Simulation summary

Within DFT (PBEsol), neutral antisite Hf on the Sb sublattice in Hf5CuSb3 (P63/mcm) (36-atom cell, from the pure elements) is found to have a ΔE_f of 1.97 eV.

Within HISS, a Ca6S5(010) slab (C2/m) (17.9 Å film) is found to have a calculated direct band gap of 1.301 eV.

In4GaAs4Sb (Cm) was studied in DFT (PBEsol), where its lowest q = 0 optical phonon frequency ν_opt (minus sign if imaginary) equals 37.24 1/cm.

Ni2AlP (P21/c) was studied in DFT-LDA, where its DOS within ~0.4 eV of E_F equals 0.329 states/eV per atom.